DFT results

PBE run on CrIr3 (Pm-3m), no spin finished: average volume per atom = 13.8 Å³ per atom
r2SCAN+rVV10 run on Bi2La2K2O (I4/mmm, tetragonal) finished: average volume per atom = 33.5 Å³ per atom
PBE run on Pt6Sb2P (I4/mmm, tetragonal) finished: average volume per atom = 17.7 Å³ per atom
r²SCAN run on CuNi2MgY3 (Pmmn, orthorhombic) finished: average volume per atom = 21.0 Å³ per atom